First-principles data

We ran r2SCAN+SOC on a PtRb4As2(11-20) slab in R-3m, no. 166 (14.5 Å slab) (remark: doubtful: the gap is so narrow that the bands may be crossed or inverted) and found that its theoretical E_g^dir is 0.141 eV.
We ran r²SCAN on a tin substitutional on germanium (Sn_Ge) (8-fold site) in hafnium digermanide (HfGe2) in C2/c, no. 15 (on 1 of 20 sublattice sites) and found that its unit cell dimension a is 3.808 Å, its b lattice parameter is 15.08 Å, its cell length c is 3.766 Å, its mean distance between the dopant and its 8 nearest neighbours is 2.845 Å and its per-atom volume change ΔV/V_0 is 1.297 %.